DFT results

With DFT-PBEsol, we obtain for the (110) face of tetragonal HfTiCN (space group P4/mmm) (film thickness 8.9 Å) (remark: doubtful: it includes the strain energy of another functional's geometry) a surface formation energy of 1.80 J m-2. With DFT (LDA), we obtain for a two-dimensional crystal of orpiment (As<sub>2</sub>S<sub>3</sub>) (2 ML) a valence band maximum below the vacuum level of 6.05 eV.